First-principles data

1L-GeS in the SnS-type phase (at +4% biaxial strain, uniform polarization reversal at fixed lattice, s is the path length over all atoms) was studied in r2SCAN+rVV10 (remark: not checked against measurements), where its energy at reaction coordinate s = 0.26 Å with respect to the initial structure equals 109.6 meV per 4-atom cell, its energy at reaction coordinate s = 0.57 Å with respect to the initial structure equals 453.8 meV per 4-atom cell, its energy at reaction coordinate s = 0.86 Å with respect to the initial structure equals 671.7 meV per 4-atom cell, its energy at reaction coordinate s = 1.32 Å with respect to the initial structure equals 350.7 meV per 4-atom cell and its energy at reaction coordinate s = 1.71 Å with respect to the initial structure equals 227.6 meV per 4-atom cell.